Simulation summary

- V2OsC (20-21) [#194]: r2SCAN specific surface energy 2.83 J m-2
- KCl5 (1 2 0) [#2]: r2SCAN+rVV10 specific surface energy 0.18 J m-2
- half-Heusler LiInSn (1 1 1) [#216]: r2SCAN specific surface energy 0.68 J m-2
- chalcopyrite MgSnP2 (2 1 1): r2SCAN specific surface energy 0.88 J m-2
- SrAl2O4 [P21], (10-2) surface: r2SCAN specific surface energy 1.45 J m-2
- Fe3Ni8 (1 1 2) [#12]: r2SCAN specific surface energy 2.41 J m-2
- GeI3 [R-3], (2-1-13) surface: r2SCAN+rVV10 specific surface energy 0.13 J m-2
- LiSb3O4Cl2 (1 0 2) [#38]: r2SCAN+rVV10 specific surface energy 0.67 J m-2
- HfZn3Ga3 (01-12) [#166]: r2SCAN specific surface energy 1.08 J m-2
- Mn2Pd5Sn [Pbam], (201) surface: r2SCAN specific surface energy 1.35 J m-2
- CaNi2Ge2 (1 0 3) [#139], spin polarisation off: r2SCAN specific surface energy 1.05 J m-2
- pyrochlore-type lanthanum zirconium oxide (3 3 1): r2SCAN specific surface energy 1.24 J m-2
- Zn5TeSe4 [I-4m2], (101) surface: r2SCAN+rVV10 specific surface energy 0.59 J m-2
- half-Heusler ZrCoSb (1 1 1), spin polarisation off: r2SCAN (remark: may be polar) specific surface energy 1.92 J m-2
- Sn4GeTe4Se (10-14) [#160]: r2SCAN+rVV10 specific surface energy 0.40 J m-2
- strontium selenate (1 1 2) [#88]: r2SCAN specific surface energy 0.59 J m-2